Relaxed structures from a DFT study of interstitial H near the interface of HfSiO4 on Si(001)

They can include metastable forms and reference structures, such as a clean host or a free molecule. Learned potentials proposed many of the starting structures, and made any amorphous part.

A periodic cell (H5Hf19O88Si123, charge +1), relaxed in r2SCAN:
235
Lattice="10.8885 0 0 0 10.8885 0 -1.2979 0.0441 32.6726" pbc="T T T"
O 1.236 3.968 0.029
O 3.582 6.87 0.035
O 9.274 1.44 0.122
Si 4.827 5.804 0.404
Si 0.28 5.239 0.452
Si 5.67 10.271 0.461
Si 8.14 2.517 0.625
Si 7.462 8.663 0.623
Si 10.365 0.357 0.689
Si 2.307 2.907 0.719
Si 2.639 7.91 0.889
Si 9.358 4.197 1.732
Si 6.517 1.263 1.771
Si 6.466 6.885 1.776
Si 3.866 4.171 1.885
Si 3.906 9.572 1.898
Si 9.211 9.581 1.894
Si 1.072 1.428 2.019
Si 1.121 6.7 2.119
Si 5.213 2.708 3.144
Si 7.904 5.5 3.079
Si 2.482 0.021 3.239
Si 10.578 8.188 3.245
Si 7.88 0.041 3.291
Si 10.611 2.852 3.283
Si 5.166 8.151 3.3
Si 2.545 5.409 3.416
Si 6.585 4.1 4.498
Si 3.831 1.406 4.578
Si 9.253 1.438 4.605
Si 9.202 6.822 4.569
Si 1.106 9.54 4.581
Si 6.531 9.544 4.634
Si 1.099 4.095 4.7
Si 3.85 6.836 4.711
Si 10.634 0.044 5.927
Si 5.165 0.036 5.961
Si 2.466 2.713 5.997
Si 7.898 2.78 5.954
Si 5.243 5.435 5.953
Si 10.593 5.494 5.963
Si 2.445 8.206 5.994
Si 7.887 8.175 5.978
Si 1.095 1.361 7.349
Si 6.538 1.403 7.302
Si 3.843 4.102 7.308
Si 9.256 4.122 7.339
Si 1.069 6.844 7.323
Si 3.809 9.571 7.348
Si 9.272 9.561 7.289
Si 6.55 6.807 7.357
Si 7.898 0.024 8.643
Si 2.458 5.473 8.643
Si 2.45 0.02 8.726
Si -0.27 2.746 8.69
Si 5.19 2.753 8.674
Si 7.909 5.463 8.728
Si -0.275 8.209 8.673
Si 5.169 8.185 8.696
Si 3.841 1.405 10.038
Si 9.228 1.376 10.03
Si 1.119 4.12 10.024
Si 3.784 6.823 10.046
Si 6.557 9.556 10.036
Si 6.524 4.097 10.072
Si 9.269 6.857 10.052
Si 1.078 9.53 10.066
Si 5.199 0.04 11.388
Si 7.861 2.704 11.423
Si 2.506 2.785 11.386
Si -0.239 5.493 11.375
Si 5.151 5.475 11.409
Si 2.432 8.169 11.437
Si 7.899 8.195 11.425
Si -0.307 10.897 11.38
Si 1.113 1.384 12.63
Si 9.258 4.12 12.664
Si 3.841 9.561 12.721
Si 3.839 4.126 12.83
Si 1.079 6.809 12.83
Si 6.503 6.836 12.766
Si 9.241 9.562 12.805
Si 6.499 1.358 12.851
Si -0.222 2.758 13.929
Si 2.449 0.046 14.004
Si 7.862 5.405 14.042
Si 5.175 8.248 14.144
Si 5.159 2.748 14.242
Si 2.476 5.477 14.207
Si -0.314 8.178 14.17
Si 7.858 10.867 14.217
Si 9.327 1.453 15.299
Si 1.059 4.039 15.419
Si 9.093 6.826 15.435
Si 1.158 9.573 15.404
Si 3.672 1.383 15.508
Si 6.608 4.079 15.573
Si 3.862 6.873 15.552
Si 6.525 9.499 15.688
Si -0.12 0.202 16.617
Si -0.497 5.301 16.585
Si 5.628 5.876 16.715
Si 8.359 2.971 16.793
Si 2.737 8.527 16.822
Si 4.897 10.789 16.827
Si 2.018 2.452 16.889
Si 7.322 7.547 16.882
O 9.364 4.203 17.254
O 0.905 1.281 17.395
O 3.847 9.639 17.53
H 9.988 10.335 17.627
O 0.324 6.178 17.677
O 5.35 0.818 18.115
O 8.19 2.046 18.097
H 5.259 5.521 18.108
O 2.064 8.212 18.284
O 2.378 2.998 18.37
O 7.62 7.542 18.499
Hf 0.565 7.173 19.31
O 3.13 0.643 19.615
Si 4.762 1 19.605
O -0.343 0.459 19.837
O 9.888 8.566 19.771
Hf 3.174 9.415 19.879
Hf 8.81 1.73 19.952
Hf 1.492 2.095 19.954
O 9.791 5.889 20.005
O -0.144 3.258 20.137
O 4.139 7.735 20.084
O 5.068 2.449 20.226
O 4.303 5.051 20.24
O 7.485 0.39 20.305
O 1.921 6.264 20.335
O 1.246 9.227 20.333
Hf 8.226 7.295 20.356
O 8.296 3.644 20.454
Si -0.254 9.849 20.5
O 5.174 10.536 20.475
Si 9.693 4.39 20.715
Si 3.495 6.377 20.73
Si 4.208 3.621 20.989
O 2.672 3.162 21.083
O 7.565 8.985 21.273
Si 6.594 10.361 21.435
O 7.018 6.232 21.656
O 1.358 0.948 21.882
O 9.304 1.664 22.117
O 3.141 9.75 22.056
O -0.655 9.906 22.064
O 9.941 4.729 22.291
O 3.608 6.58 22.313
O 9.27 7.358 22.356
O 4.874 3.886 22.481
O 5.704 9.237 22.619
Si 2.637 0.287 22.703
O 6.883 0.556 22.656
O 3.815 1.335 22.913
Si 7.983 1.659 23.124
Si 9.636 6.026 23.222
Hf 7.313 7.994 23.186
Hf -0.213 0.403 23.295
Hf 6.527 5.044 23.301
Hf 4.1 8.188 23.336
O 7.28 3.093 23.37
O 5.709 6.956 23.906
O 8.223 5.88 24.05
O 2.027 7.99 24.001
O 1.823 10.898 24.097
Hf 4.586 2.665 24.157
O 0.013 6.162 24.198
O 8.867 0.977 24.354
O 7.813 9.103 24.68
Si 1.323 6.8 24.87
O -0.259 10.007 24.944
O 5.691 1.306 25.003
O 5.613 4.385 25.161
O 2.445 5.662 25.187
O 3.895 9.163 25.224
O 3.033 3.104 25.306
Hf 1.684 9.421 25.688
Hf 8.832 10.298 25.779
Si 2.548 4.382 26.172
O 0.962 7.653 26.205
Si 5.892 1.092 26.566
Si 4.477 9.275 26.739
O 7.413 0.624 26.922
O 9.817 1.183 26.93
O 1.084 4.258 26.897
O 5.65 8.219 27.113
O 4.982 10.765 27.055
Hf 5.725 4.424 27.171
O 1.167 10.572 27.238
O 5.664 2.495 27.306
O 3.6 4.604 27.425
O 8.995 9.175 27.419
O 3.156 9.08 27.641
O 7.643 4.735 27.711
Si 0.199 0.775 27.782
O 1.161 1.99 28.351
Hf 8.384 1.098 28.65
O 5.194 6.149 28.632
Si 5.8 7.659 28.649
Hf 0.624 4.066 28.735
O 9.587 3.222 28.852
Si 8.47 8.895 28.908
Si 8.656 4.606 28.957
O -0.906 5.625 29.043
O 7.388 7.681 29.02
O 3.563 0.8 29.094
O -0.601 0.339 29.169
Si 2.332 1.679 29.547
O 7.853 10.273 29.481
O 5.267 3.808 29.555
O 1.627 5.7 29.595
Hf 3.705 5.037 29.663
O 4.915 8.543 29.662
Hf 3.349 9.741 29.718
O 7.199 2.087 29.792
O -1.081 8.511 29.836
O 2.421 3.293 29.852
O 1.577 8.718 30.113
O 7.75 4.567 30.312
Hf 0.176 6.962 30.314
Si 6.573 3.415 30.429
O 1.567 0.669 30.58
Hf 0.167 10.147 30.68
O 3.955 5.417 31.557
O 3.851 10.279 31.596
O -0.916 6.163 31.737
H 6.596 8.315 31.925
O 6.146 3.22 31.967
O -1.058 10.731 32.044
O 0.268 8.477 32.248
H 1.715 2.255 32.297
H -0.632 8.466 32.616

A periodic cell (H5Hf19O88Si123, charge +1), relaxed in r2SCAN:
235
Lattice="10.8885 0 0 0 10.8885 0 -1.2979 0.0441 32.6726" pbc="T T T"
O 9.238 1.415 0.125
O 3.572 6.817 0.052
Si 0.055 4.942 0.17
Si 4.821 5.782 0.404
Si 5.631 10.243 0.42
Si 8.066 2.453 0.607
Si 7.44 8.656 0.604
Si 10.351 0.342 0.677
Si 2.284 2.837 0.716
Si 2.576 7.967 0.682
H 0.489 5.844 1.471
Si 9.268 4.115 1.737
Si 6.451 1.233 1.762
Si 6.443 6.888 1.768
Si 3.855 9.549 1.848
Si 3.81 4.175 1.864
Si 9.18 9.587 1.876
Si 1.041 1.404 2.038
Si 1.254 6.946 2.27
Si 5.168 2.71 3.127
Si 7.886 5.523 3.069
Si 2.477 0.011 3.231
Si 7.851 0.045 3.275
Si 10.603 2.852 3.283
Si 5.136 8.165 3.274
Si 10.528 8.258 3.294
Si 2.56 5.439 3.439
Si 6.563 4.101 4.478
Si 3.81 1.407 4.575
Si 9.224 1.444 4.596
Si 9.189 6.826 4.578
Si 1.1 9.575 4.612
Si 6.503 9.551 4.62
Si 1.077 4.127 4.691
Si 3.866 6.857 4.731
Si 10.615 0.073 5.939
Si 7.877 2.789 5.945
Si 5.149 0.044 5.96
Si 2.446 2.729 5.982
Si 5.247 5.445 5.959
Si 10.577 5.507 5.973
Si 2.436 8.216 6.004
Si 7.861 8.186 5.97
Si 6.522 1.412 7.299
Si 3.829 4.112 7.3
Si 9.236 4.131 7.338
Si 1.058 6.855 7.329
Si 9.254 9.571 7.283
Si 1.08 1.388 7.353
Si 6.543 6.819 7.366
Si 3.797 9.585 7.353
Si 7.885 0.035 8.641
Si 2.449 5.483 8.642
Si 2.436 0.038 8.725
Si -0.287 2.764 8.694
Si 5.176 2.764 8.67
Si 7.9 5.475 8.733
Si -0.289 8.224 8.672
Si 5.157 8.197 8.699
Si 3.83 1.419 10.038
Si 9.216 1.387 10.029
Si 1.109 4.133 10.026
Si 3.773 6.833 10.047
Si 6.546 9.567 10.038
Si 6.511 4.108 10.07
Si 9.261 6.87 10.054
Si 1.066 9.545 10.063
Si -0.318 0.022 11.38
Si 5.187 0.052 11.388
Si 7.849 2.715 11.422
Si 2.495 2.797 11.387
Si -0.247 5.507 11.377
Si 5.141 5.486 11.41
Si 2.421 8.182 11.434
Si 7.889 8.207 11.425
Si 1.104 1.395 12.631
Si 9.248 4.131 12.662
Si 3.832 9.572 12.721
Si 3.83 4.137 12.831
Si 1.071 6.822 12.831
Si 6.495 6.846 12.766
Si 9.232 9.574 12.805
Si 6.489 1.37 12.851
Si -0.23 2.771 13.928
Si 2.44 0.056 14.005
Si 7.853 5.414 14.042
Si 5.168 8.26 14.142
Si 5.151 2.76 14.243
Si 2.468 5.489 14.208
Si -0.322 8.19 14.169
Si 7.849 10.879 14.214
Si 9.318 1.464 15.295
Si 1.052 4.05 15.419
Si 9.085 6.836 15.432
Si 1.15 9.581 15.404
Si 3.665 1.393 15.507
Si 6.602 4.089 15.576
Si 3.856 6.885 15.55
Si 6.521 9.509 15.686
Si -0.131 0.21 16.611
Si -0.502 5.315 16.584
Si 5.621 5.888 16.716
Si 8.356 2.981 16.796
Si 2.734 8.539 16.823
Si 4.895 10.801 16.825
Si 2.011 2.459 16.889
Si 7.319 7.557 16.885
O 9.358 4.217 17.251
O 0.898 1.289 17.379
O 3.847 9.65 17.522
H 9.976 10.348 17.623
O 0.321 6.197 17.668
O 5.352 0.829 18.11
O 8.198 2.052 18.097
H 5.248 5.533 18.107
O 2.067 8.22 18.284
O 2.376 2.998 18.369
O 7.624 7.549 18.498
Hf 0.572 7.177 19.312
O 3.139 0.65 19.615
Si 4.772 1.007 19.605
O -0.327 0.461 19.837
O 9.899 8.572 19.771
Hf 3.184 9.423 19.889
Hf 8.824 1.733 19.954
Hf 1.505 2.105 19.97
O 9.801 5.893 20.003
O -0.131 3.265 20.139
O 4.145 7.74 20.085
O 5.08 2.454 20.228
O 4.321 5.054 20.241
O 7.498 0.394 20.3
O 1.933 6.259 20.321
O 1.257 9.224 20.34
Hf 8.235 7.298 20.359
O 8.308 3.647 20.45
Si -0.243 9.852 20.505
O 5.188 10.542 20.469
Si 9.702 4.396 20.716
Si 3.505 6.377 20.728
Si 4.227 3.627 20.998
O 2.688 3.174 21.088
O 7.585 8.992 21.27
Si 6.608 10.366 21.435
O 7.034 6.232 21.653
O 1.374 0.956 21.884
O 9.319 1.67 22.11
O 3.156 9.761 22.051
O -0.641 9.913 22.069
O 9.95 4.735 22.291
O 3.611 6.576 22.31
O 9.284 7.365 22.35
O 4.89 3.891 22.49
O 5.722 9.244 22.605
Si 2.654 0.298 22.707
O 6.9 0.566 22.654
O 3.83 1.349 22.912
Si 8.002 1.669 23.122
Si 9.65 6.036 23.221
Hf 7.331 8.004 23.188
Hf -0.195 0.408 23.304
Hf 6.541 5.049 23.31
Hf 4.117 8.192 23.319
O 7.302 3.103 23.372
O 5.724 6.964 23.898
O 2.061 7.994 24.014
O 8.237 5.895 24.051
O 1.841 10.905 24.098
Hf 4.588 2.674 24.174
O 0.032 6.177 24.189
O 8.889 0.994 24.352
O 7.825 9.13 24.666
Si 1.335 6.813 24.878
O 5.683 1.301 25.013
O -0.24 10.022 24.951
O 5.624 4.387 25.168
O 2.444 5.666 25.208
O 3.95 9.203 25.174
O 3.029 3.11 25.314
Hf 1.723 9.431 25.701
Hf 8.851 10.315 25.78
Si 2.539 4.382 26.189
O 0.963 7.674 26.202
Si 5.906 1.094 26.574
Si 4.521 9.269 26.691
O 7.437 0.658 26.92
O -1.056 1.175 26.947
O 1.078 4.262 26.918
O 5.661 8.179 27.068
O 5.039 10.738 27.078
Hf 5.72 4.42 27.188
O 1.207 10.607 27.229
O 5.643 2.493 27.308
O 3.593 4.598 27.441
O 8.984 9.173 27.401
O 3.17 9.083 27.551
Si 0.21 0.767 27.807
O 7.63 4.718 27.758
O 1.14 2.002 28.387
O 5.187 6.146 28.633
Si 5.804 7.652 28.619
Hf 8.406 1.08 28.663
Hf 0.615 4.08 28.76
O 9.585 3.204 28.882
Si 8.474 8.882 28.893
Si 8.662 4.592 28.989
O 7.388 7.668 28.998
O 3.547 0.829 29.071
O -0.908 5.607 29.073
O -0.59 0.296 29.177
O 5.269 3.812 29.546
O 7.85 10.255 29.474
Si 2.316 1.684 29.57
O 1.633 5.714 29.62
O 4.918 8.562 29.602
Hf 3.346 9.754 29.637
Hf 3.694 5.039 29.668
O 7.188 2.063 29.788
O -1.079 8.492 29.807
O 2.413 3.298 29.887
O 1.604 8.738 29.937
Si 6.56 3.388 30.421
O 7.763 4.526 30.361
Hf 0.208 7.021 30.358
O 1.571 0.659 30.599
Hf 0.186 10.098 30.721
O 3.977 5.398 31.569
O 3.832 10.245 31.556
O -0.95 6.082 31.723
H 6.583 8.3 31.912
O 6.104 3.181 31.954
O -1.031 10.791 32.044
O 0.365 8.41 32.057
H 1.765 2.162 32.361
O -0.137 3.833 32.589

A periodic cell (H5Hf19O88Si123, charge -1), relaxed in r2SCAN:
235
Lattice="10.8885 0 0 0 10.8885 0 -1.2979 0.0441 32.6726" pbc="T T T"
O 1.172 3.901 0.087
O 3.564 6.807 0.061
O 9.206 1.382 0.164
H 10.133 8.205 0.422
Si 0.258 5.221 0.472
Si 4.792 5.762 0.464
Si 5.606 10.271 0.481
Si 8.086 2.476 0.649
Si 7.33 8.62 0.579
Si 10.35 0.31 0.653
Si 2.54 7.927 0.745
Si 2.237 2.842 0.775
Si 9.441 9.175 1.411
Si 9.312 4.178 1.73
Si 6.496 1.217 1.819
Si 6.404 6.87 1.82
Si 3.822 4.117 1.907
Si 3.824 9.533 1.876
Si 0.986 1.385 2.076
Si 1.105 6.71 2.081
Si 7.867 5.487 3.09
Si 5.185 2.672 3.154
Si 10.553 8.157 3.227
Si 7.969 10.811 3.17
Si 10.541 2.838 3.312
Si 5.115 8.169 3.312
Si 2.437 10.88 3.251
Si 2.512 5.413 3.389
Si 6.543 4.087 4.506
Si 3.79 1.384 4.583
Si 9.156 1.399 4.579
Si 9.17 6.823 4.568
Si 1.042 9.528 4.585
Si 6.533 9.583 4.582
Si 1.06 4.102 4.685
Si 3.804 6.835 4.708
Si 5.141 0.015 5.948
Si 10.577 0.053 5.913
Si 5.203 5.437 5.949
Si 2.425 2.712 5.986
Si 7.867 2.771 5.956
Si 10.555 5.492 5.962
Si 2.396 8.202 5.995
Si 7.839 8.185 5.954
Si 1.049 1.36 7.338
Si 6.498 1.397 7.297
Si 3.805 4.099 7.302
Si 9.217 4.121 7.339
Si 1.03 6.839 7.327
Si 6.518 6.814 7.348
Si 3.774 9.568 7.34
Si 9.233 9.557 7.278
Si 7.865 0.021 8.639
Si 2.426 5.47 8.643
Si 2.413 0.021 8.716
Si -0.304 2.748 8.688
Si 5.156 2.751 8.669
Si 7.879 5.472 8.724
Si -0.312 8.212 8.671
Si 5.134 8.186 8.691
Si 3.807 1.405 10.034
Si 9.198 1.375 10.027
Si 1.088 4.119 10.026
Si 3.755 6.822 10.044
Si 6.526 9.555 10.036
Si 6.495 4.1 10.066
Si 9.237 6.862 10.055
Si 1.047 9.534 10.062
Si 5.169 0.043 11.387
Si 7.835 2.708 11.42
Si 2.478 2.786 11.388
Si -0.267 5.497 11.376
Si 5.126 5.477 11.409
Si 2.405 8.173 11.434
Si 7.871 8.2 11.43
Si -0.334 10.901 11.382
Si 1.089 1.385 12.635
Si 9.233 4.122 12.667
Si 3.817 9.563 12.723
Si 3.816 4.128 12.832
Si 1.055 6.812 12.831
Si 6.481 6.837 12.771
Si 9.217 9.567 12.809
Si 6.474 1.362 12.85
Si -0.242 2.764 13.934
Si 2.428 0.047 14.01
Si 7.842 5.407 14.05
Si 5.157 8.253 14.147
Si 5.141 2.753 14.247
Si 2.456 5.483 14.21
Si -0.334 8.183 14.174
Si 7.836 10.874 14.218
Si 9.307 1.458 15.302
Si 1.044 4.043 15.426
Si 9.077 6.829 15.442
Si 1.141 9.573 15.414
Si 3.656 1.385 15.512
Si 6.592 4.081 15.586
Si 3.847 6.879 15.557
Si 6.511 9.502 15.695
Si -0.139 0.205 16.617
Si -0.508 5.309 16.592
Si 5.614 5.884 16.724
Si 8.35 2.975 16.804
Si 2.729 8.534 16.83
Si 4.888 10.798 16.832
Si 2.005 2.452 16.895
Si 7.313 7.551 16.9
O 9.352 4.211 17.264
O 0.89 1.284 17.389
O 3.84 9.649 17.542
H 9.97 10.349 17.636
O 0.315 6.186 17.685
O 5.351 0.829 18.118
O 8.2 2.05 18.112
H 5.239 5.531 18.116
O 2.069 8.212 18.297
O 2.375 2.987 18.379
O 7.623 7.542 18.516
Hf 0.579 7.168 19.323
O 3.149 0.649 19.633
Si 4.782 1.005 19.616
O -0.31 0.456 19.847
O 9.914 8.568 19.781
Hf 3.193 9.42 19.895
Hf 8.84 1.726 19.963
Hf 1.515 2.102 19.988
O 9.808 5.889 20.02
O 4.152 7.735 20.1
O 5.091 2.45 20.246
O -0.117 3.268 20.156
O 7.514 0.387 20.306
O 4.335 5.047 20.266
O 1.944 6.251 20.333
Hf 8.238 7.294 20.378
O 1.272 9.22 20.357
O 8.32 3.641 20.457
Si -0.229 9.847 20.519
O 5.204 10.541 20.477
Si 9.709 4.392 20.732
Si 3.515 6.371 20.747
Si 4.243 3.621 21.026
O 2.701 3.174 21.103
O 7.604 8.995 21.284
Si 6.624 10.368 21.45
O 7.047 6.23 21.669
O 1.39 0.954 21.896
O 9.338 1.666 22.11
O 3.176 9.77 22.059
O -0.627 9.909 22.08
O 9.954 4.734 22.307
O 3.623 6.572 22.326
O 9.298 7.366 22.36
O 4.904 3.884 22.517
O 5.742 9.254 22.613
Si 2.672 0.304 22.724
O 6.916 0.582 22.656
O 3.839 1.363 22.934
Si 8.027 1.677 23.128
Si 9.663 6.04 23.233
Hf 7.352 8.013 23.212
Hf -0.177 0.396 23.329
Hf 4.135 8.2 23.329
O 7.351 3.122 23.375
Hf 6.553 5.045 23.35
O 5.741 6.975 23.91
O 2.089 7.999 24.023
O 8.253 5.909 24.07
O 1.857 10.904 24.11
Hf 4.579 2.688 24.224
O 0.053 6.187 24.186
O 8.91 1.003 24.356
O 7.845 9.156 24.672
Si 1.352 6.824 24.886
O 5.695 1.31 25.025
O -0.231 10.023 24.959
O 5.631 4.389 25.181
O 2.454 5.671 25.211
O 3.995 9.217 25.159
O 3.013 3.122 25.344
Hf 1.772 9.433 25.738
Hf 8.875 10.332 25.814
Si 2.538 4.405 26.22
O 0.971 7.683 26.204
Si 5.928 1.102 26.591
Si 4.544 9.265 26.692
O 7.468 0.703 26.932
O -1.034 1.197 26.939
O 1.078 4.304 26.941
O 5.66 8.149 27.057
O 5.097 10.719 27.08
Hf 5.72 4.428 27.245
O 1.238 10.673 27.184
O 5.618 2.499 27.304
O 8.997 9.18 27.413
O 3.603 4.629 27.451
O 3.161 9.112 27.5
Si 0.237 0.803 27.804
O 7.641 4.717 27.754
O 1.162 2.042 28.381
Si 5.815 7.668 28.627
Hf 8.443 1.112 28.692
O 5.2 6.162 28.672
Hf 0.619 4.116 28.794
O 9.591 3.21 28.899
Si 8.5 8.899 28.921
O 3.589 0.877 29.032
Si 8.668 4.605 29.004
O 7.4 7.696 28.999
O -0.903 5.617 29.062
O -0.55 0.306 29.159
O 5.277 3.825 29.543
O 7.876 10.281 29.479
Si 2.353 1.715 29.55
O 1.648 5.731 29.64
O 4.925 8.615 29.561
Hf 3.696 5.062 29.732
Hf 3.367 9.822 29.698
O 7.188 2.086 29.771
O -1.059 8.516 29.83
O 2.434 3.321 29.894
O 1.654 8.78 29.926
O 7.745 4.552 30.346
Si 6.565 3.402 30.442
Hf 0.222 7.038 30.429
O 1.637 0.656 30.556
Hf 0.223 10.121 30.741
O 3.972 5.381 31.616
O 3.847 10.289 31.582
O -0.871 6.074 31.723
H 6.221 8.185 31.85
O -0.964 0.083 31.979
O 6.118 3.172 31.964
O 0.427 8.467 32.066
H 1.638 2.176 32.353

A periodic cell (H5Hf19O88Si123, charge -1), relaxed in r2SCAN:
235
Lattice="10.8885 0 0 0 10.8885 0 -1.2979 0.0441 32.6726" pbc="T T T"
O 1.203 3.958 0.06
O 3.52 6.865 0.092
O 9.318 1.313 0.271
Si 0.24 5.238 0.452
Si 4.756 5.829 0.458
Si 5.613 10.255 0.462
Si 8.188 2.4 0.642
Si 10.535 0.145 0.732
Si 2.464 8.016 0.739
Si 7.411 8.666 0.651
Si 2.26 2.899 0.766
H 0.82 9.852 1.192
Si 9.311 4.18 1.715
Si 6.471 1.252 1.77
Si 6.415 6.894 1.804
Si 3.817 4.177 1.914
Si 3.815 9.561 1.859
Si 9.147 9.582 1.924
Si 1.021 1.442 2.064
Si 1.062 6.76 2.058
Si 5.173 2.703 3.147
Si 7.868 5.495 3.075
Si 2.454 0.036 3.23
Si 10.512 8.181 3.231
Si 7.81 0.034 3.298
Si 10.567 2.884 3.288
Si 5.102 8.184 3.286
Si 2.47 5.458 3.381
Si 6.545 4.102 4.494
Si 1.059 9.545 4.548
Si 3.793 1.402 4.588
Si 9.204 1.446 4.588
Si 9.165 6.821 4.576
Si 6.47 9.551 4.647
Si 1.056 4.128 4.695
Si 3.797 6.851 4.692
Si 10.595 0.05 5.905
Si 5.195 5.448 5.935
Si 5.123 0.046 5.981
Si 2.428 2.732 5.983
Si 7.862 2.784 5.951
Si 10.55 5.505 5.975
Si 2.396 8.222 5.98
Si 7.84 8.177 5.972
Si 1.054 1.372 7.331
Si 6.505 1.412 7.307
Si 3.804 4.115 7.3
Si 9.218 4.125 7.341
Si 1.032 6.859 7.322
Si 3.761 9.577 7.349
Si 9.235 9.569 7.275
Si 6.505 6.813 7.351
Si 7.869 0.03 8.64
Si 2.423 5.486 8.638
Si 2.407 0.034 8.72
Si -0.304 2.75 8.686
Si 5.155 2.767 8.669
Si 7.87 5.471 8.722
Si -0.311 8.224 8.669
Si 5.129 8.193 8.692
Si 3.807 1.415 10.031
Si 9.199 1.381 10.029
Si 1.088 4.127 10.018
Si 3.751 6.83 10.045
Si 9.235 6.866 10.044
Si 6.525 9.562 10.03
Si 6.491 4.106 10.071
Si 1.043 9.542 10.065
Si -0.336 0.018 11.383
Si 5.168 0.05 11.381
Si 7.833 2.712 11.42
Si 2.477 2.795 11.383
Si -0.27 5.502 11.368
Si 5.122 5.484 11.409
Si 2.402 8.179 11.433
Si 7.87 8.203 11.421
Si 1.089 1.391 12.629
Si 9.232 4.128 12.661
Si 3.816 9.569 12.718
Si 6.472 1.365 12.847
Si 3.813 4.133 12.828
Si 1.051 6.816 12.825
Si 6.479 6.843 12.765
Si 9.214 9.568 12.804
Si -0.243 2.769 13.926
Si 2.426 0.052 14.003
Si 7.839 5.412 14.043
Si 5.155 8.258 14.141
Si 5.138 2.756 14.24
Si 2.452 5.486 14.204
Si -0.338 8.185 14.168
Si 7.833 10.875 14.213
Si 9.306 1.461 15.291
Si 1.042 4.044 15.42
Si 9.074 6.831 15.436
Si 1.138 9.576 15.404
Si 3.654 1.387 15.505
Si 3.844 6.882 15.547
Si 6.589 4.084 15.577
Si 6.51 9.503 15.689
Si -0.142 0.208 16.607
Si -0.512 5.308 16.584
Si 5.609 5.885 16.715
Si 8.345 2.975 16.793
Si 2.725 8.535 16.82
Si 4.886 10.798 16.823
Si 2.004 2.453 16.887
Si 7.308 7.55 16.892
O 9.347 4.211 17.255
O 0.887 1.285 17.378
O 3.837 9.648 17.529
H 9.963 10.35 17.621
O 0.314 6.185 17.673
O 5.348 0.828 18.108
O 8.192 2.043 18.095
H 5.232 5.53 18.105
O 2.064 8.209 18.283
O 2.376 2.986 18.369
O 7.616 7.536 18.507
Hf 0.576 7.164 19.314
O 3.145 0.642 19.619
Si 4.777 0.999 19.607
O -0.317 0.448 19.828
O 9.907 8.56 19.765
Hf 8.833 1.716 19.947
Hf 3.19 9.413 19.886
Hf 1.511 2.097 19.977
O 9.806 5.882 20.006
O -0.121 3.261 20.14
O 4.15 7.727 20.076
O 5.086 2.442 20.239
O 7.509 0.376 20.289
O 4.334 5.037 20.253
O 1.944 6.245 20.318
O 1.265 9.211 20.342
O 8.315 3.634 20.436
Hf 8.233 7.283 20.369
Si -0.236 9.84 20.502
O 5.199 10.533 20.462
Si 9.703 4.383 20.716
Si 3.516 6.364 20.728
Si 4.238 3.614 21.019
O 2.695 3.169 21.092
O 7.599 8.985 21.271
Si 6.619 10.358 21.435
O 7.041 6.218 21.657
O 1.386 0.945 21.874
O 3.172 9.759 22.041
O 9.33 1.66 22.086
O -0.636 9.903 22.061
O 9.945 4.723 22.292
O 3.626 6.567 22.307
O 9.293 7.356 22.346
O 4.896 3.876 22.511
O 6.908 0.576 22.639
O 5.735 9.243 22.596
Si 2.667 0.295 22.703
O 3.833 1.354 22.916
Si 8.021 1.67 23.107
Si 9.657 6.029 23.221
Hf 7.345 8.002 23.197
Hf -0.182 0.387 23.311
Hf 6.545 5.034 23.344
Hf 4.133 8.19 23.32
O 7.344 3.113 23.36
O 5.734 6.965 23.902
O 2.089 7.978 24.008
O 8.247 5.901 24.057
O 1.85 10.89 24.084
Hf 4.567 2.674 24.218
O 0.049 6.173 24.171
O 8.908 0.998 24.332
O 7.829 9.162 24.642
Si 1.346 6.81 24.877
O -0.24 10.008 24.931
O 5.67 1.289 25.022
O 3.989 9.211 25.149
O 5.624 4.372 25.173
O 2.444 5.657 25.211
O 3 3.109 25.332
Hf 1.77 9.422 25.71
Hf 8.867 10.327 25.789
Si 2.523 4.386 26.217
O 0.96 7.677 26.187
Si 5.915 1.083 26.589
Si 4.534 9.246 26.686
O 7.464 0.702 26.91
O -1.034 1.189 26.904
O 1.061 4.283 26.932
O 5.64 8.119 27.046
O 1.276 10.721 27.106
O 5.099 10.693 27.09
Hf 5.705 4.403 27.239
O 5.585 2.476 27.302
O 8.98 9.138 27.357
O 3.586 4.604 27.45
O 3.151 9.091 27.493
O 7.627 4.677 27.745
Si 0.246 0.8 27.759
O 1.146 2.029 28.39
Si 5.806 7.628 28.612
Hf 8.449 1.083 28.672
O 5.196 6.12 28.657
Hf 0.608 4.097 28.789
O 9.583 3.175 28.891
Si 8.49 8.863 28.868
Si 8.655 4.566 28.995
O 7.393 7.656 28.965
O -0.539 0.248 29.089
O 3.536 0.838 29.051
O -0.92 5.581 29.054
O 7.862 10.244 29.416
Si 2.316 1.694 29.581
O 5.256 3.793 29.579
O 1.63 5.712 29.637
O 4.918 8.56 29.565
O 7.174 2.052 29.727
Hf 3.682 5.036 29.737
Hf 3.362 9.775 29.685
O -1.068 8.483 29.771
O 2.42 3.305 29.903
O 1.645 8.773 29.899
O 7.736 4.512 30.338
Si 6.565 3.353 30.439
Hf 0.197 7.026 30.41
O 1.575 0.684 30.612
Hf 0.181 10.119 30.72
O 3.932 5.421 31.616
O 3.851 10.262 31.57
O -0.952 6.106 31.713
O -1.141 10.891 31.849
O 6.174 3.086 31.968
H 6.545 8.301 31.956
O 0.383 8.439 32.001
H 1.681 2.238 32.356
